Simulation summary

formula, symmetry, functional, result
Zr₂SeS₂, No. 9, DFT (r2SCAN), "solar absorptance of a flat surface 53 %; T_vis (daylight, 200 nm thick film) 0.0 %"
AcBrCl2, Cmcm, DFT (r2SCAN), ε∞ (r2SCAN) 3.71
Cd₂PbO₄, No. 55, DFT (r2SCAN), mean atomic volume 13 Å³/atom
Li2HgSn, I4/mmm, DFT-LDA, mean atomic volume 18 Å³/atom
V₂SrTl₄O₈, No. 88, r2SCAN+rVV10, enthalpy of formation -2.1 eV per atom
MnRbS₂, No. 15, r2SCAN+rVV10, separation ΔE between the top valence band and the next lower band at the hole band edge 0.48 eV; closest approach in energy of the next band to the lowest conduction band in the vicinity of the CBM 1.82 eV; closest approach in energy of the top valence band to the next lower band around the VBM 0.23 eV
SbBrF₂, No. 40, r2SCAN+rVV10, ρ 4.64 g cm⁻³; energy above the lowest-energy combination of other phases 38 meV per atom; cohesive energy Ec 3.37 eV per atom
Bi₃TeBr₇, No. 160, HSE06+D3, total magnetic moment per atom 0.0 μB/atom
In₆Sr, No. 125, DFT (r2SCAN), "solar absorptance of a flat surface 32 %; −ε1/ε2 at 633 nm 0.27; R(633 nm) 68 %; T_vis (daylight, 10 nm thick film) 13 %; polarization-dependent reflectance difference (633 nm) 7 points; ratio of the second-largest to the largest principal plasma energy 1"
ThNaCsTe₃, No. 63, DFT (r2SCAN), mean atomic volume 40 Å³/atom
PtLaH₃, No. 63, r2SCAN+rVV10, theoretical band gap 0.0 eV
In₃La, No. 221, DFT (r2SCAN), r2SCAN resistivity of a square wire of width 8 nm at 300 K 33.0 μΩ cm